Computed values

r2SCAN+rVV10 predicts that the reaction O-H* + Ru(cymene)(chd) → O-Ru(chd)(cymene·H)* (Ru(cymene)(chd) = (1,3-cyclohexadiene)(p-cymene)ruthenium) at a full inhibitor layer of (dimethylamino)trimethylsilane (bound by SiMe3(NMe2) + H* → SiC3H9* + C2H7N; 0.7 per nm²) on methylated amorphous SiO2 with 2.8 × 10¹⁴ Si-CH3/cm² and 1.4 × 10¹⁴ OH/cm² (SiOCH model) (simulation cell cross-section 1.45 nm²) (remark: not checked against measurements; an unconfirmed saddle; one patch of a glass that a learned potential made; the slab may have a lower form) has a transition-state energy referenced to the reactants at infinite separation of 1.39 eV, an activation barrier relative to the adsorbed state of 2.20 eV and a TS energy on the inhibited surface relative to that on the uninhibited surface, each at its best site of 0.67 eV.